Relaxed structures from a DFT study of interstitial F at the C core of the basal 90° Shockley partial in SiC (P63mc)

They can include metastable forms and reference structures, such as a clean host or a free molecule. Learned potentials proposed many of the starting structures, and made any amorphous part.

The defect in the dipole's cell (C448FSi448, charge -3), relaxed in r2SCAN:
897
Lattice="19.5527 -20.1928 -1.5565 17.7566 20.1928 1.5522 0 0 12.3107" pbc="T T T"
C 8.895 -5.507 -0.067
C 10.692 -3.067 -0.053
C 17.575 -17.966 -0.01
Si 19.368 -17.34 -0.001
C 19.456 -15.447 -0.005
Si 15.944 -14.799 -0.007
Si 21.244 -14.826 -0.004
C 15.978 -12.906 -0.009
C 21.292 -12.919 -0.006
Si 14.213 -12.281 -0.011
Si 19.519 -12.29 -0.008
Si 24.857 -12.307 -0.012
C 14.209 -10.406 -0.014
C 19.524 -10.395 -0.011
C 24.868 -10.393 -0.01
Si 12.434 -9.796 -0.016
Si 17.746 -9.768 -0.012
Si 23.085 -9.753 -0.01
Si 28.433 -9.757 -0.011
C 12.416 -7.926 -0.022
C 17.722 -7.874 -0.015
C 23.077 -7.842 -0.01
C 28.443 -7.829 -0.007
Si 8.888 -7.351 -0.036
Si 14.174 -7.288 -0.016
Si 19.491 -7.24 -0.012
Si 24.858 -7.195 -0.009
Si 30.234 -7.203 -0.014
C 14.136 -5.414 -0.014
C 19.438 -5.35 -0.013
C 24.831 -5.284 -0.005
C 30.26 -5.29 -0.018
Si 10.653 -4.892 -0.04
Si 5.415 -4.808 -0.021
Si 15.875 -4.748 -0.014
Si 21.203 -4.705 -0.013
Si 32.08 -4.689 -0.009
Si 26.62 -4.616 0.029
C 5.492 -2.923 -0.009
C 15.776 -2.856 -0.008
C 21.089 -2.81 -0.015
C 32.16 -2.785 -0.013
Si 13.981 -2.257 -0.019
Si 3.793 -2.236 0.017
Si 19.268 -2.197 -0.013
Si 24.645 -2.113 0.011
Si 30.372 -2.107 -0.027
C 13.733 -0.366 -0.001
C 19.052 -0.311 -0.01
C 36.004 -0.306 0
C 26.566 -2.686 0.088
C 4.053 -0.346 0.078
Si 5.947 0.227 0.13
F 8.508 0.161 0.216
Si 27.166 0.535 0.368
C 8.107 -2.978 1.342
Si 8.044 -4.841 1.445
Si 25.078 0.531 1.401
C 20.227 -17.98 1.539
Si 22.033 -17.362 1.544
C 22.12 -15.463 1.538
C 16.808 -15.433 1.53
Si 18.587 -14.813 1.532
Si 23.919 -14.847 1.534
C 13.331 -12.886 1.528
C 18.632 -12.913 1.531
C 23.96 -12.933 1.529
Si 16.864 -12.285 1.528
Si 22.184 -12.294 1.531
C 11.552 -10.416 1.524
C 16.864 -10.4 1.526
C 22.193 -10.39 1.529
C 27.54 -10.402 1.528
Si 9.776 -9.809 1.522
Si 15.088 -9.781 1.525
Si 20.411 -9.761 1.528
Si 25.76 -9.75 1.529
C 9.767 -7.945 1.511
C 15.067 -7.898 1.521
C 20.393 -7.861 1.526
C 25.762 -7.828 1.53
Si 11.532 -7.327 1.52
Si 16.826 -7.257 1.524
Si 22.168 -7.224 1.527
Si 27.549 -7.185 1.536
C 11.509 -5.468 1.519
C 6.268 -5.445 1.517
C 16.776 -5.372 1.524
C 22.121 -5.329 1.527
C 27.556 -5.267 1.547
Si 13.236 -4.784 1.516
Si 18.528 -4.725 1.525
Si 23.895 -4.673 1.532
Si 29.383 -4.655 1.534
C 2.886 -2.87 1.549
C 13.152 -2.887 1.523
C 18.415 -2.832 1.527
C 23.778 -2.78 1.533
C 29.451 -2.76 1.535
Si 6.387 -2.355 1.537
Si 11.359 -2.313 1.493
Si 16.609 -2.216 1.529
Si 21.942 -2.173 1.528
Si 33.115 -2.173 1.531
C 11.044 -0.403 1.537
C 16.375 -0.33 1.541
C 21.689 -0.29 1.525
C 33.357 -0.286 1.504
Si 14.541 0.283 1.549
Si 19.89 0.329 1.532
Si 35.154 0.338 1.527
Si 29.925 0.397 1.527
C 14.371 2.179 1.539
C 19.719 2.222 1.535
C 24.906 2.384 1.548
Si 10.764 2.808 1.538
Si 16.145 2.82 1.536
Si 21.464 2.865 1.535
Si 31.856 2.89 1.543
C 5.251 4.7 1.549
C 10.7 4.696 1.537
C 16.065 4.713 1.539
C 21.396 4.751 1.542
C 31.924 4.777 1.545
Si 7.056 5.315 1.525
Si 12.476 5.331 1.538
Si 17.836 5.354 1.539
Si 23.148 5.403 1.549
Si 28.429 5.451 1.547
C 7.083 7.238 1.535
C 12.451 7.239 1.542
C 17.799 7.251 1.542
C 23.12 7.282 1.546
C 28.43 7.317 1.542
Si 10.657 7.86 1.541
Si 16.014 7.87 1.542
Si 21.344 7.887 1.544
Si 26.656 7.912 1.547
C 10.66 9.777 1.545
C 16.008 9.765 1.545
C 21.331 9.764 1.544
C 26.647 9.772 1.538
Si 14.231 10.405 1.545
Si 19.561 10.397 1.544
Si 24.872 10.382 1.54
C 24.869 12.247 1.535
C 14.253 12.309 1.548
C 19.574 12.287 1.547
Si 16.042 12.931 1.548
Si 21.351 12.901 1.543
C 21.391 14.78 1.547
Si 27.658 -2.09 1.606
C 1.337 -0.316 1.557
Si 3.149 0.304 1.577
Si 9.316 0.371 1.58
C 3.353 2.195 1.562
C 8.979 2.22 1.554
C 30.081 2.287 1.558
Si 5.182 2.792 1.561
Si 26.661 2.988 1.601
C 26.665 4.844 1.572
C 16.096 14.823 1.552
Si 17.892 15.451 1.553
C 18.001 17.344 1.561
Si 16.253 17.996 1.557
C 28.152 -0.24 1.735
C 6.697 -0.527 1.835
C 8.215 -0.53 2.652
Si 8.8 -2.35 2.928
Si 8.885 -7.33 3.042
C 8.878 -5.469 3.017
Si 10.619 -4.829 3.04
C 10.572 -2.934 3.043
Si 24.686 -2.117 3.041
C 30.816 -0.252 3.016
C 24.406 -0.236 2.999
Si 22.553 0.361 3.045
Si 7.924 2.781 3.046
C 17.571 -17.966 3.07
Si 19.361 -17.344 3.074
C 19.454 -15.447 3.073
Si 15.953 -14.79 3.069
Si 21.243 -14.822 3.075
C 15.984 -12.901 3.069
C 21.291 -12.917 3.07
Si 14.215 -12.283 3.068
Si 19.518 -12.289 3.07
Si 24.855 -12.304 3.068
C 14.21 -10.409 3.064
C 19.524 -10.394 3.067
C 24.867 -10.391 3.069
Si 12.436 -9.799 3.061
Si 17.745 -9.768 3.065
Si 23.085 -9.753 3.068
Si 28.433 -9.756 3.069
C 12.421 -7.931 3.053
C 17.723 -7.875 3.062
C 23.076 -7.842 3.067
C 28.443 -7.829 3.075
Si 14.175 -7.285 3.055
Si 19.49 -7.241 3.064
Si 24.859 -7.196 3.069
Si 30.235 -7.204 3.077
C 14.134 -5.406 3.052
C 19.438 -5.351 3.064
C 24.832 -5.288 3.068
C 30.263 -5.29 3.085
Si 5.415 -4.814 3.07
Si 15.874 -4.746 3.06
Si 21.202 -4.706 3.066
Si 32.086 -4.697 3.076
Si 26.622 -4.619 3.076
C 5.498 -2.943 3.084
C 15.768 -2.852 3.063
C 21.083 -2.814 3.065
C 32.179 -2.805 3.081
C 26.572 -2.689 3.078
Si 13.97 -2.25 3.065
Si 3.786 -2.246 3.09
Si 19.266 -2.197 3.065
Si 30.41 -2.112 3.072
C 13.674 -0.367 3.108
C 3.947 -0.347 3.129
C 19.04 -0.313 3.062
C 35.991 -0.303 3.078
Si 0.493 0.325 3.099
Si 17.236 0.311 3.068
Si 32.558 0.361 3.052
C 6.06 2.147 3.099
C 11.661 2.127 3.09
C 17.064 2.206 3.071
C 22.349 2.248 3.076
C 32.707 2.253 3.077
C 27.521 2.373 3.147
Si 13.451 2.784 3.085
Si 18.82 2.843 3.071
Si 24.068 2.929 3.098
Si 34.485 2.871 3.082
Si 29.275 2.992 3.091
C 7.945 4.684 3.062
C 13.377 4.686 3.079
C 18.74 4.731 3.077
C 24.03 4.801 3.098
C 29.301 4.846 3.083
Si 9.757 5.296 3.076
Si 15.157 5.336 3.08
Si 20.501 5.374 3.08
Si 25.785 5.441 3.106
Si 31.075 5.431 3.083
C 9.762 7.221 3.082
C 15.125 7.241 3.082
C 20.464 7.263 3.082
C 25.772 7.308 3.09
Si 7.978 7.871 3.078
Si 13.336 7.865 3.084
Si 18.685 7.879 3.081
Si 23.998 7.903 3.085
Si 29.315 7.914 3.081
C 13.334 9.771 3.086
C 18.674 9.765 3.082
C 23.986 9.769 3.08
Si 11.554 10.423 3.085
Si 16.9 10.401 3.083
Si 22.216 10.394 3.081
C 11.57 12.344 3.087
C 16.92 12.298 3.086
C 22.223 12.274 3.081
Si 18.702 12.92 3.086
Si 24 12.879 3.073
Si 13.367 12.953 3.086
C 13.412 14.85 3.088
C 18.754 14.807 3.09
Si 20.542 15.431 3.088
Si 15.222 15.467 3.09
C 15.325 17.362 3.093
Si 18.91 17.983 3.1
Si 5.734 0.249 3.192
Si 11.8 0.221 3.152
Si 27.876 0.561 3.443
Si 8.27 0.217 4.4
C 8.055 -3.003 4.517
Si 29.964 0.535 4.473
C 20.222 -17.977 4.615
Si 22.029 -17.355 4.626
C 22.118 -15.459 4.614
C 16.807 -15.436 4.61
Si 18.588 -14.812 4.613
Si 23.915 -14.845 4.611
C 13.328 -12.894 4.607
C 18.631 -12.912 4.609
C 23.958 -12.931 4.608
Si 16.864 -12.285 4.608
Si 22.183 -12.294 4.609
C 11.552 -10.416 4.599
C 16.864 -10.399 4.604
C 22.193 -10.391 4.608
C 27.541 -10.402 4.606
Si 9.776 -9.807 4.597
Si 15.089 -9.778 4.601
Si 20.411 -9.76 4.606
Si 25.761 -9.749 4.607
C 9.767 -7.943 4.582
C 15.066 -7.894 4.595
C 20.394 -7.859 4.604
C 25.762 -7.827 4.609
Si 11.532 -7.325 4.582
Si 16.826 -7.258 4.599
Si 22.171 -7.22 4.606
Si 27.546 -7.176 4.614
C 6.26 -5.463 4.602
C 11.512 -5.462 4.57
C 16.776 -5.372 4.598
C 22.127 -5.323 4.605
C 27.536 -5.245 4.625
Si 8.024 -4.859 4.565
Si 13.249 -4.799 4.592
Si 18.529 -4.725 4.602
Si 23.905 -4.667 4.605
Si 29.34 -4.607 4.611
C 2.888 -2.867 4.629
C 13.183 -2.917 4.596
C 18.415 -2.833 4.602
C 23.813 -2.765 4.596
C 29.337 -2.636 4.607
Si 11.411 -2.364 4.61
Si 6.367 -2.298 4.632
Si 16.612 -2.217 4.601
Si 21.954 -2.171 4.597
Si 33.124 -2.172 4.611
C 1.338 -0.318 4.648
C 16.396 -0.33 4.605
C 21.691 -0.292 4.573
C 33.353 -0.284 4.609
Si 14.581 0.286 4.616
Si 19.89 0.328 4.59
Si 35.153 0.34 4.623
Si 25.113 0.389 4.598
C 8.774 2.092 4.55
C 3.354 2.194 4.648
C 14.396 2.182 4.612
C 19.716 2.221 4.608
C 24.951 2.286 4.63
C 30.139 2.385 4.62
Si 10.671 2.685 4.611
Si 16.158 2.824 4.612
Si 21.459 2.865 4.612
Si 31.892 2.933 4.621
C 10.652 4.625 4.616
C 5.25 4.703 4.631
C 16.072 4.715 4.616
C 21.393 4.752 4.618
C 26.663 4.831 4.648
C 31.941 4.805 4.62
Si 7.053 5.319 4.613
Si 12.45 5.298 4.617
Si 17.84 5.357 4.617
Si 23.142 5.415 4.625
Si 28.43 5.443 4.631
C 7.081 7.241 4.618
C 12.438 7.219 4.619
C 17.801 7.253 4.62
C 23.117 7.29 4.623
C 28.429 7.312 4.622
Si 10.655 7.861 4.62
Si 16.016 7.872 4.62
Si 21.342 7.891 4.621
Si 26.656 7.912 4.626
C 10.66 9.778 4.623
C 16.009 9.766 4.622
C 21.33 9.768 4.62
C 26.646 9.772 4.615
Si 14.231 10.407 4.623
Si 19.56 10.398 4.621
Si 24.873 10.387 4.616
C 14.253 12.313 4.625
C 19.574 12.286 4.624
C 24.87 12.257 4.612
Si 16.042 12.933 4.626
Si 21.351 12.901 4.622
C 16.095 14.824 4.629
C 21.391 14.778 4.625
Si 17.892 15.453 4.63
C 18 17.349 4.638
Si 16.249 17.997 4.633
Si 27.382 -2.064 4.672
C 6.531 -0.397 4.747
Si 3.148 0.302 4.679
Si 5.188 2.797 4.652
Si 26.666 2.97 4.673
C 11.009 -0.53 4.805
C 26.887 -0.233 4.797
C 9.479 -0.553 5.529
Si 8.972 -2.388 6.008
C 17.574 -17.966 6.147
Si 15.945 -14.799 6.148
C 15.978 -12.907 6.145
Si 14.213 -12.282 6.143
Si 19.519 -12.29 6.148
Si 24.856 -12.307 6.146
C 14.21 -10.408 6.139
C 19.524 -10.395 6.145
C 24.867 -10.393 6.146
Si 12.435 -9.799 6.135
Si 17.746 -9.768 6.142
Si 23.085 -9.753 6.146
Si 28.434 -9.757 6.145
C 12.419 -7.929 6.124
C 17.723 -7.875 6.139
C 23.077 -7.842 6.145
C 28.443 -7.829 6.149
Si 8.886 -7.345 6.123
Si 14.175 -7.288 6.134
Si 19.491 -7.241 6.142
Si 24.858 -7.195 6.147
Si 30.234 -7.203 6.141
C 8.892 -5.498 6.099
C 14.137 -5.411 6.132
C 19.44 -5.351 6.14
C 30.261 -5.29 6.137
Si 10.649 -4.892 6.127
Si 5.414 -4.809 6.143
Si 15.879 -4.75 6.137
Si 21.204 -4.705 6.141
Si 32.08 -4.688 6.147
C 10.661 -3.062 6.125
C 15.783 -2.858 6.14
C 21.091 -2.81 6.138
C 32.16 -2.785 6.142
Si 13.995 -2.257 6.14
Si 19.272 -2.197 6.138
Si 30.372 -2.107 6.129
C 19.058 -0.312 6.139
C 24.228 -0.26 6.1
C 30.637 -0.218 6.081
Si 17.245 0.31 6.146
Si 22.486 0.351 6.124
Si 32.494 0.372 6.13
C 11.688 2.121 6.138
C 22.339 2.247 6.147
Si 7.937 2.737 6.125
Si 13.462 2.793 6.146
C 7.951 4.661 6.144
Si 19.367 -17.341 6.157
C 19.456 -15.448 6.152
Si 21.243 -14.826 6.154
C 21.291 -12.919 6.15
C 24.831 -5.284 6.151
Si 26.62 -4.616 6.185
C 5.487 -2.932 6.154
C 26.566 -2.686 6.243
Si 3.787 -2.236 6.178
Si 24.645 -2.113 6.166
C 13.782 -0.367 6.16
C 4.003 -0.342 6.236
C 36 -0.306 6.155
Si 11.977 0.22 6.204
Si 0.483 0.326 6.174
C 6.08 2.154 6.204
C 17.067 2.205 6.151
C 32.696 2.253 6.157
C 27.512 2.352 6.225
Si 18.823 2.841 6.151
Si 24.062 2.933 6.151
Si 29.27 2.944 6.176
Si 34.478 2.863 6.16
C 13.383 4.69 6.153
C 18.741 4.73 6.156
C 24.028 4.802 6.157
C 29.294 4.817 6.168
Si 9.755 5.288 6.154
Si 15.159 5.339 6.154
Si 20.502 5.373 6.158
Si 25.785 5.44 6.18
Si 31.067 5.417 6.16
C 9.762 7.218 6.157
C 15.126 7.242 6.158
C 20.465 7.263 6.159
C 25.772 7.307 6.166
Si 7.979 7.871 6.158
Si 13.336 7.862 6.157
Si 18.686 7.879 6.159
Si 23.998 7.903 6.162
Si 29.315 7.914 6.158
C 13.335 9.767 6.16
C 18.674 9.765 6.16
C 23.987 9.77 6.156
Si 11.556 10.418 6.162
Si 16.901 10.401 6.161
Si 22.215 10.392 6.159
C 11.575 12.334 6.165
C 16.92 12.298 6.164
C 22.22 12.27 6.16
Si 18.703 12.92 6.164
Si 23.996 12.869 6.155
Si 13.369 12.951 6.166
C 13.417 14.847 6.17
C 18.754 14.808 6.167
Si 20.543 15.432 6.168
Si 15.224 15.467 6.169
C 15.33 17.363 6.173
Si 18.909 17.982 6.181
Si 5.857 0.253 6.308
Si 27.166 0.535 6.524
Si 9.392 0.215 7.339
Si 8.049 -4.832 7.631
C 8.116 -2.982 7.578
Si 25.077 0.53 7.556
C 8.979 2.123 7.579
C 20.227 -17.98 7.698
Si 22.034 -17.363 7.704
C 22.12 -15.463 7.696
C 16.808 -15.433 7.686
Si 23.921 -14.85 7.693
Si 18.587 -14.813 7.688
C 13.332 -12.887 7.683
C 18.632 -12.913 7.687
C 23.96 -12.935 7.687
Si 16.864 -12.286 7.684
Si 22.184 -12.295 7.688
C 11.554 -10.418 7.677
C 16.865 -10.401 7.681
C 22.194 -10.391 7.685
C 27.541 -10.405 7.684
Si 9.777 -9.814 7.675
Si 15.089 -9.782 7.678
Si 20.411 -9.761 7.684
Si 25.761 -9.752 7.685
C 9.77 -7.954 7.661
C 15.068 -7.9 7.672
C 20.393 -7.861 7.682
C 25.762 -7.829 7.686
Si 11.537 -7.34 7.668
Si 16.827 -7.259 7.677
Si 22.168 -7.224 7.683
Si 27.549 -7.185 7.692
C 11.523 -5.493 7.661
C 6.27 -5.449 7.676
C 16.779 -5.374 7.675
C 22.121 -5.329 7.683
C 27.556 -5.268 7.702
Si 13.247 -4.797 7.671
Si 18.531 -4.727 7.678
Si 23.895 -4.673 7.687
Si 29.383 -4.655 7.689
C 2.878 -2.872 7.704
C 13.188 -2.905 7.674
C 18.424 -2.834 7.678
C 23.778 -2.78 7.688
C 29.451 -2.76 7.69
Si 6.398 -2.356 7.694
Si 11.404 -2.341 7.668
Si 16.623 -2.218 7.679
Si 21.942 -2.173 7.683
Si 33.115 -2.173 7.686
C 11.149 -0.44 7.722
C 1.322 -0.316 7.717
C 16.409 -0.332 7.689
C 21.689 -0.291 7.68
C 33.357 -0.286 7.66
Si 3.126 0.305 7.739
Si 14.596 0.283 7.705
Si 19.89 0.328 7.687
Si 35.153 0.337 7.684
Si 29.926 0.397 7.682
C 3.344 2.196 7.721
C 14.387 2.179 7.691
C 19.719 2.222 7.691
C 30.081 2.287 7.713
C 24.906 2.384 7.703
Si 5.172 2.8 7.72
Si 10.756 2.763 7.672
Si 16.153 2.822 7.691
Si 21.464 2.864 7.691
Si 31.856 2.889 7.698
C 5.246 4.705 7.707
C 10.693 4.669 7.689
C 16.069 4.715 7.693
C 21.396 4.75 7.697
C 26.665 4.843 7.727
C 31.924 4.777 7.7
Si 7.053 5.313 7.684
Si 12.47 5.319 7.694
Si 17.839 5.356 7.695
Si 23.148 5.403 7.704
Si 28.428 5.451 7.702
C 7.082 7.237 7.693
C 12.448 7.231 7.697
C 17.8 7.252 7.697
C 23.12 7.282 7.701
C 28.43 7.317 7.697
Si 10.656 7.857 7.697
Si 16.015 7.871 7.698
Si 21.345 7.888 7.699
Si 26.655 7.912 7.701
C 10.66 9.776 7.701
C 16.009 9.765 7.7
C 21.331 9.766 7.698
C 26.646 9.772 7.691
Si 14.231 10.404 7.701
Si 19.561 10.398 7.699
Si 24.872 10.384 7.695
C 24.87 12.25 7.691
C 14.253 12.309 7.704
C 19.574 12.287 7.702
Si 16.041 12.931 7.704
Si 21.351 12.901 7.7
C 16.095 14.822 7.707
C 21.391 14.779 7.703
Si 17.891 15.451 7.708
C 17.999 17.344 7.715
Si 16.251 17.996 7.712
Si 27.657 -2.09 7.762
Si 26.661 2.987 7.756
C 6.664 -0.501 7.868
C 28.152 -0.24 7.891
C 8.136 -0.45 8.501
C 17.571 -17.966 9.226
Si 19.361 -17.343 9.231
C 19.454 -15.447 9.23
Si 15.953 -14.79 9.225
Si 21.243 -14.823 9.232
C 15.984 -12.901 9.224
C 21.29 -12.918 9.226
Si 14.216 -12.284 9.223
Si 19.518 -12.289 9.226
Si 24.86 -12.311 9.222
C 14.212 -10.411 9.219
C 19.524 -10.395 9.223
C 24.869 -10.396 9.224
Si 12.437 -9.804 9.216
Si 17.745 -9.768 9.22
Si 23.086 -9.755 9.224
Si 28.434 -9.757 9.223
C 12.424 -7.939 9.207
C 17.722 -7.875 9.218
C 23.077 -7.843 9.223
C 28.443 -7.83 9.23
Si 8.888 -7.348 9.195
Si 14.178 -7.293 9.209
Si 19.49 -7.242 9.22
Si 24.859 -7.197 9.225
Si 30.235 -7.204 9.232
C 8.889 -5.503 9.171
C 14.145 -5.421 9.203
C 19.438 -5.352 9.22
C 24.832 -5.288 9.224
C 30.263 -5.29 9.24
Si 10.633 -4.861 9.182
Si 5.413 -4.816 9.222
Si 15.881 -4.751 9.213
Si 21.202 -4.706 9.221
Si 32.086 -4.697 9.232
Si 26.622 -4.619 9.231
C 10.633 -3.023 9.169
C 5.487 -2.942 9.229
C 15.793 -2.859 9.214
C 21.084 -2.815 9.221
C 32.179 -2.805 9.236
C 26.572 -2.689 9.234
Si 14.005 -2.259 9.215
Si 3.782 -2.247 9.241
Si 8.919 -2.209 9.214
Si 19.267 -2.199 9.222
Si 24.685 -2.117 9.197
Si 30.41 -2.112 9.227
C 13.757 -0.369 9.244
C 19.044 -0.315 9.22
C 30.816 -0.252 9.171
C 35.989 -0.303 9.237
C 24.405 -0.236 9.155
Si 17.244 0.309 9.229
Si 22.551 0.36 9.201
Si 32.558 0.361 9.208
C 6.066 2.131 9.239
C 11.675 2.112 9.226
C 17.065 2.204 9.23
C 22.348 2.248 9.232
C 32.707 2.253 9.233
Si 7.948 2.713 9.151
Si 13.452 2.783 9.233
Si 18.82 2.842 9.228
Si 34.485 2.87 9.238
Si 29.275 2.991 9.246
C 7.957 4.645 9.197
C 13.38 4.685 9.232
C 18.741 4.731 9.233
C 29.301 4.846 9.238
Si 9.759 5.281 9.224
Si 15.157 5.336 9.234
Si 20.501 5.374 9.235
Si 31.075 5.43 9.238
C 9.762 7.213 9.234
C 15.125 7.24 9.236
C 20.465 7.262 9.236
C 25.773 7.307 9.245
Si 7.98 7.866 9.234
Si 13.336 7.862 9.238
Si 18.685 7.879 9.236
Si 23.998 7.902 9.24
Si 29.316 7.912 9.236
C 13.334 9.769 9.24
C 18.674 9.765 9.237
C 23.986 9.767 9.234
Si 11.554 10.422 9.239
Si 16.9 10.4 9.239
Si 22.216 10.393 9.237
C 11.57 12.344 9.242
C 16.92 12.297 9.241
C 22.223 12.272 9.237
Si 18.701 12.92 9.241
Si 24 12.878 9.231
Si 13.367 12.953 9.241
C 13.411 14.85 9.243
C 18.752 14.806 9.245
Si 20.539 15.429 9.244
Si 15.221 15.467 9.246
C 15.324 17.362 9.248
C 3.949 -0.351 9.277
Si 5.745 0.231 9.304
Si 11.906 0.195 9.267
Si 0.492 0.325 9.261
C 27.521 2.373 9.302
Si 24.068 2.929 9.253
C 24.03 4.801 9.253
Si 25.785 5.44 9.26
Si 18.904 17.982 9.257
Si 27.875 0.561 9.598
Si 8.346 0.185 10.297
C 8.018 -3.078 10.634
Si 29.963 0.535 10.628
C 9.77 -7.954 10.738
Si 11.534 -7.333 10.739
C 11.523 -5.479 10.726
Si 8.015 -4.893 10.697
Si 13.265 -4.816 10.743
C 13.235 -2.952 10.743
Si 11.472 -2.403 10.71
C 21.689 -0.292 10.731
C 8.812 2.068 10.682
Si 10.678 2.676 10.742
C 20.226 -17.977 10.77
Si 22.036 -17.358 10.779
C 22.121 -15.461 10.768
C 16.806 -15.436 10.765
Si 23.921 -14.852 10.764
Si 18.587 -14.811 10.769
C 13.329 -12.895 10.763
C 18.631 -12.912 10.765
C 23.961 -12.936 10.761
Si 16.864 -12.285 10.764
Si 22.184 -12.295 10.764
C 11.554 -10.418 10.756
C 16.864 -10.399 10.76
C 22.194 -10.392 10.763
C 27.541 -10.405 10.759
Si 9.777 -9.813 10.753
Si 15.088 -9.779 10.758
Si 20.412 -9.761 10.762
Si 25.762 -9.75 10.762
C 15.065 -7.896 10.754
C 20.394 -7.859 10.76
C 25.762 -7.827 10.764
Si 16.825 -7.258 10.756
Si 22.171 -7.221 10.761
Si 27.546 -7.177 10.769
C 6.249 -5.483 10.753
C 16.775 -5.373 10.757
C 22.127 -5.323 10.761
C 27.536 -5.246 10.78
Si 18.529 -4.726 10.759
Si 23.905 -4.667 10.76
Si 29.34 -4.607 10.766
C 2.887 -2.868 10.784
C 18.416 -2.834 10.761
C 23.812 -2.765 10.752
C 29.337 -2.636 10.762
Si 6.383 -2.313 10.759
Si 16.614 -2.219 10.762
Si 21.952 -2.171 10.754
Si 33.124 -2.173 10.768
Si 27.382 -2.064 10.827
C 9.639 -0.986 10.773
C 11.134 -0.582 10.794
C 6.603 -0.422 10.827
C 1.35 -0.318 10.806
C 16.401 -0.332 10.77
C 33.353 -0.284 10.766
Si 3.171 0.298 10.834
Si 14.585 0.283 10.776
Si 19.889 0.327 10.751
Si 35.152 0.34 10.78
Si 25.113 0.389 10.754
C 3.367 2.19 10.804
C 14.39 2.18 10.77
C 19.715 2.221 10.766
C 24.951 2.286 10.785
C 30.138 2.385 10.776
Si 5.209 2.776 10.803
Si 16.153 2.822 10.769
Si 21.458 2.865 10.768
Si 31.892 2.933 10.776
Si 26.666 2.97 10.828
C 10.658 4.622 10.764
C 5.26 4.687 10.786
C 16.072 4.714 10.771
C 21.392 4.751 10.774
C 26.663 4.831 10.803
C 31.941 4.805 10.776
Si 7.067 5.29 10.759
Si 12.451 5.296 10.769
Si 17.84 5.356 10.772
Si 23.142 5.414 10.78
Si 28.43 5.442 10.787
C 7.086 7.224 10.77
C 12.439 7.219 10.774
C 17.801 7.252 10.775
C 23.117 7.289 10.778
C 28.43 7.311 10.777
Si 10.655 7.858 10.772
Si 16.016 7.871 10.775
Si 21.342 7.89 10.776
Si 26.656 7.91 10.781
C 10.66 9.776 10.777
C 16.009 9.766 10.777
C 21.329 9.765 10.774
C 26.647 9.768 10.769
Si 14.231 10.407 10.777
Si 19.56 10.397 10.777
Si 24.872 10.382 10.771
C 24.869 12.247 10.767
C 14.253 12.312 10.78
C 19.572 12.285 10.779
Si 16.042 12.932 10.781
Si 21.349 12.899 10.777
C 16.095 14.824 10.784
C 21.388 14.777 10.779
Si 17.891 15.453 10.786
C 17.998 17.348 10.795
Si 16.248 17.997 10.79
C 26.887 -0.233 10.952
Si 9.03 -2.379 11.982
C 30.636 -0.218 12.237
C 24.229 -0.26 12.256
Si 11.896 0.221 12.304
Si 0.491 0.326 12.329
Si 17.235 0.309 12.31
Si 22.486 0.352 12.28
Si 32.493 0.373 12.286
C 11.661 2.131 12.295
C 17.062 2.204 12.31
C 22.339 2.247 12.303
C 32.695 2.253 12.313
Si 7.965 2.713 12.283
Si 13.447 2.79 12.3
Si 18.82 2.84 12.308
Si 24.062 2.933 12.307
Si 29.27 2.945 12.331
Si 34.477 2.864 12.316
C 7.965 4.645 12.301
C 13.38 4.69 12.308
C 18.74 4.729 12.311
C 24.028 4.802 12.312
C 29.294 4.817 12.324
Si 9.763 5.289 12.302
Si 15.157 5.337 12.308
Si 20.501 5.372 12.313
Si 25.785 5.44 12.335
Si 31.067 5.417 12.316
C 9.764 7.217 12.31
C 15.126 7.241 12.312
C 20.465 7.262 12.315
C 25.772 7.307 12.322
Si 7.981 7.866 12.309
Si 13.337 7.864 12.31
Si 18.685 7.878 12.315
Si 23.997 7.901 12.317
Si 29.317 7.913 12.314
C 13.336 9.769 12.314
C 18.674 9.765 12.316
C 23.986 9.767 12.312
Si 11.556 10.417 12.316
Si 16.9 10.4 12.317
Si 22.213 10.388 12.314
C 11.575 12.334 12.32
C 16.92 12.297 12.319
C 22.215 12.262 12.314
Si 18.702 12.92 12.319
Si 23.989 12.858 12.308
Si 13.37 12.95 12.321
C 13.417 14.847 12.325
C 18.754 14.807 12.323
Si 20.542 15.432 12.322
Si 15.224 15.467 12.325
C 15.33 17.362 12.329
Si 18.911 17.982 12.337
C 6.112 2.131 12.363
C 27.512 2.352 12.38
